Calculated properties

Crystal, Functional, Band offset VBM(film) − VBM(substrate) [eV], Band offset CBM(film) − CBM(substrate) [eV]
film of SiC(111)B [F-43m] on HfS2(0001), r²SCAN+rVV10 with HSE06 band edges, 0.61, 0.99
film of ZnSe(110) on cubic La2O3(110), r²SCAN+rVV10 with HSE06 band edges, 1.70, -0.87